Simulation summary

Calculations on NbCu3O4 (space group I-42m) with r2SCAN meta-GGA yield a mean discharge potential against lithium with a lower cut-off of 0.05 V of 1.21 V, a specific capacity Q for Li at potentials ≥ 0.05 V of 733 mAh/g and a ΔV/V0 after Li uptake to a lower cutoff of 0.05 V of 75 %.
With r2SCAN meta-GGA, we obtain for FeTa2O6 (space group P42/mnm) a mean discharge potential against lithium with a lower cut-off of 0.05 V of 0.94 V, a specific capacity Q for Li at potentials ≥ 0.05 V of 626 mAh/g and a ΔV/V0 after Li uptake to a lower cutoff of 0.05 V of 84 %.